DFT results

B2GP-PLYP-D3(BJ)//ωB97X-D3(BJ) predicts that gaseous RuCl4 (name: ruthenium tetrachloride) (remark: not checked against measurements) has a vertical photodetachment energy of the anion of 4.65 eV. B2GP-PLYP-D3(BJ)//ωB97X-D3(BJ) predicts that gaseous PdCp(NH2) (name: amido(cyclopentadienyl)palladium) (remark: not checked against measurements; lacks the spin-orbit correction) has a VDE of the rearranged anion of 2.26 eV. r2SCAN-D4//ωB97X-D3(BJ) gives gaseous CH2NH2 (name: aminomethyl radical) (remark: not checked against measurements; the ion is at best metastable) a vertical photodetachment energy of the anion of 0.14 eV. r2SCAN-D4//ωB97X-D3(BJ) gives gaseous Ti(NEtMe) (name: (ethylmethylamido)titanium) (remark: not checked against measurements) a vertical photodetachment energy of the anion of 0.52 eV. B2GP-PLYP-D3(BJ)//ωB97X-D3(BJ) gives gaseous FeOF (name: fluorooxoiron) (remark: not checked against measurements) a vertical photodetachment energy of the anion of 2.36 eV. B2GP-PLYP-D3(BJ)//ωB97X-D3(BJ) gives gaseous Ru(dmae)2 (name: bis(2-dimethylaminoethoxo)ruthenium) (remark: not checked against measurements) a vertical photodetachment energy of the anion of 0.40 eV. B2GP-PLYP-D3(BJ)//ωB97X-D3(BJ) gives gaseous Rh(MeCp)(CO) (name: carbonyl(methylcyclopentadienyl)rhodium) (remark: not checked against measurements; lacks the spin-orbit correction) a vertical photodetachment energy of the anion of 2.03 eV. CCSD(T)//ωB97X-D3(BJ) predicts that gaseous CH2FI (name: fluoroiodomethane) (remark: not checked against measurements; not a one-electron transition, so may not be a spectrum's first strong band) has a vertical detachment energy of the anion (weakly bound fragments) of 3.19 eV. CCSD(T)//ωB97X-D3(BJ) gives gaseous CoCl3 (name: cobalt trichloride) (remark: not checked against measurements; not a one-electron transition, so may not be a spectrum's first strong band) a vertical photodetachment energy of the anion of 4.88 eV. ωB97M-V//ωB97X-D3(BJ) predicts that gaseous BCl2(NMe2) (name: dichloro(dimethylamino)borane) (remark: not checked against measurements; the ion is at best metastable) has a vertical photodetachment energy of the anion of 0.59 eV. ωB97M-V//ωB97X-D3(BJ) gives gaseous ReH2 (name: rhenium dihydride) (remark: not checked against measurements) a vertical photodetachment energy of the anion of 1.60 eV. ωB97M-V//ωB97X-D3(BJ) gives gaseous N2O (name: nitrous oxide) (remark: not checked against measurements; the ion is at best metastable) a vertical photodetachment energy of the anion of 1.68 eV. PBE0-D3(BJ)//ωB97X-D3(BJ) predicts that gaseous SiF4 (name: silicon tetrafluoride) (remark: not checked against measurements; the ion is at best metastable) has a vertical photodetachment energy of the anion of 2.36 eV. CCSD(T)//ωB97X-D3(BJ) predicts that gaseous AlCl3(NHMe2) (name: trichloro(dimethylamine)aluminium) (remark: not checked against measurements; the ion is at best metastable) has a vertical photodetachment energy of the anion of 1.51 eV. B2GP-PLYP-D3(BJ)//ωB97X-D3(BJ) predicts that gaseous CoH(CO)4 (name: tetracarbonylhydridocobalt) (remark: not checked against measurements; spin-contaminated) has a VDE of the rearranged anion of 2.29 eV. ωB97M-V//ωB97X-D3(BJ) predicts that gaseous SiH2(NMe3) (name: dihydrido(trimethylamine)silicon) (remark: not checked against measurements; the ion is at best metastable) has a vertical detachment energy of the anion (weakly bound fragments) of 1.11 eV. ωB97M-V//ωB97X-D3(BJ) predicts that gaseous PtMe2 (name: dimethylplatinum) (remark: not checked against measurements; spin-contaminated) has a vertical photodetachment energy of the anion of 1.96 eV. ωB97M-V//ωB97X-D3(BJ) gives gaseous IrClBr3 (name: tribromochloroiridium) (remark: not checked against measurements) a vertical photodetachment energy of the anion of 4.87 eV. CCSD(T)//ωB97X-D3(BJ) predicts that gaseous VI2 (name: vanadium diiodide) (remark: not checked against measurements; probably a little low, as the bonds to iodine come out too short) has a vertical photodetachment energy of the anion of 2.05 eV. ωB97M-V//ωB97X-D3(BJ) gives gaseous HfMe2 (name: dimethylhafnium) (remark: not checked against measurements) a vertical photodetachment energy of the anion of 0.38 eV. CCSD(T)//ωB97X-D3(BJ) predicts that gaseous HfMeCl (name: chloro(methyl)hafnium) (remark: not checked against measurements) has a vertical photodetachment energy of the anion of 1.05 eV. r2SCAN-D4//ωB97X-D3(BJ) gives gaseous HfH2F (name: fluorodihydridohafnium) (remark: not checked against measurements) a vertical photodetachment energy of the anion of 0.77 eV. r2SCAN-D4//ωB97X-D3(BJ) predicts that gaseous VS2 (name: vanadium disulfide) (remark: not checked against measurements; not a one-electron transition, so may not be a spectrum's first strong band) has a vertical photodetachment energy of the anion of 2.87 eV. ωB97M-V//ωB97X-D3(BJ) gives gaseous ReO3H (name: hydridotrioxorhenium) (remark: not checked against measurements; unsure, as CCSD(T) disagrees) a vertical photodetachment energy of the anion of 2.29 eV.